First-principles data

[r2SCAN meta-GGA] rhombohedral RbCdF3 (space group No. 148): energy of formation = -2.66 eV/atom
[r2SCAN meta-GGA] YAlC (space group Cmcm): energy of formation = -0.51 eV/atom